First-principles data

At the r²SCAN+D3(BJ) level, NbWS3Se [P3m1] shows a near-Fermi-level density of states (DOS, window half-width ≈ 0.4 eV) of 0.369 states/eV per atom.
According to PBEsol+SOC, Rb$_2$MoBr$_5$I [I4mm] has a near-Fermi-level density of states (DOS, window half-width ≈ 0.4 eV) of 0.411 states/eV per atom, a highest spin moment of any atom of 1.661 Bohr magnetons and a largest absolute orbital contribution to an atom's magnetic moment of 0.134 Bohr magnetons.